Calculated properties

- tin-doped GeO2 in the rutile (P42/mnm) structure (Sn on 4.17% of Ge sites, 1.5×10²¹ Sn atoms per cm³), neutral dopants in a periodic supercell, undoped r2SCAN lattice parameters, without SOC: TASK on r²SCAN geometries (remark: not checked against measurements) calculated undoped host band gap 3.386 eV, energy separation of filled and empty bands in the doped crystal at the calculated k-points 3.483 eV
- ZnSe (F-43m) with Ga on 6.25% of the Zn sites (1.4×10²¹ cm⁻³), periodic array of neutral dopants, at the undoped r2SCAN lattice, no spin-orbit coupling: HSE06 on r²SCAN geometries (remark: not checked against measurements) calculated undoped host band gap 2.377 eV
- C_P-doped InAlP2 (P-4m2) at 3.12% site fraction, 6.8×10²⁰ C/cm³, periodically doped ordered alloy, neutral impurities, r2SCAN cell parameters from before doping, excluding SOC: r²SCAN (remark: not checked against measurements) calculated undoped host band gap 1.920 eV
- GaAlAs2 (P-4m2) with Be on 3.12% of the Al sites (3.4×10²⁰ cm⁻³), ordered alloy, periodic array of neutral dopants, at the undoped r2SCAN lattice, no spin-orbit coupling: r²SCAN (remark: not checked against measurements) calculated undoped host band gap 1.448 eV
- 4H polytype of SiC (P6₃mc) with thallium substituted for 6.25% of its carbon atoms (3.0×10²¹ dopants per cm³), neutral dopant in a periodic supercell, hexagonal site with 4 Si neighbors, undoped r2SCAN lattice parameters, 3m site symmetry, without SOC: HSE06 on r²SCAN geometries (remark: not checked against measurements) calculated undoped host band gap 3.137 eV
- heavily In-doped diamond (Fd-3m, doping concentration 2.8 × 10²¹ cm⁻³, 1.56% of C lattice sites), neutral dopants in a periodic supercell, undoped r2SCAN lattice parameters, without SOC: HSE06 on r²SCAN geometries (remark: not checked against measurements) calculated undoped host band gap 5.295 eV
- Si3Ge (P-4m2) with As on 1.04% of the Si sites (3.8×10²⁰ cm⁻³), ordered alloy, periodic array of neutral dopants, site beside 2 Si and 2 Ge, at the undoped r2SCAN lattice, site symmetry mm2, no spin-orbit coupling: HSE06 on r²SCAN geometries (remark: not checked against measurements) calculated undoped host band gap 0.905 eV
- Hf-doped 2H-WS2 (P63/mmc) with 4.17% of W sites substituted (7.7×10²⁰ cm⁻³), layered bulk crystal, periodic neutral dopants, pristine r2SCAN+rVV10 cell, no SOC: HSE06 on r²SCAN+rVV10 geometries (remark: not checked against measurements) calculated undoped host band gap 1.576 eV, energy separation of filled and empty bands in the doped crystal at the calculated k-points 0.255 eV